Simulation summary

When sodium manganese aluminum oxide (NaMn₃AlO₈) in R3̄m, #166 is calculated with HSE06, the computed energy gap is 3.66 eV.